Computed values

Nitrogen at the oxygen position neighboring silver at the zinc position (N(O)–Ag(Zn)) in B4 ZnO (q = 0, S = 1, approximate C1 symmetry) was studied in r2SCAN on HSE06 geometries (remark: the ground state is unsure), where its N↑ − N↓ summed over all Ag atoms equals 0.43 electrons, its N↑ − N↓ summed over all N atoms equals 0.89 electrons, its N↑ − N↓ summed over all O atoms equals 0.52 electrons and its N↑ − N↓ summed over all Zn atoms equals 0.16 electrons.
Silver at the indium position (Ag(In)) in c-In2O3 (q = -1, S = 1/2, 6-fold coordinated In site with a mean O–In distance of 2.19 Å, approximate C2 symmetry) was studied in DD-PBE0 on HSE06 geometries, where its N↑ − N↓ summed over all Ag atoms equals 0.51 electrons, its N↑ − N↓ summed over all In atoms equals -0.01 electrons and its N↑ − N↓ summed over all O atoms equals 0.50 electrons.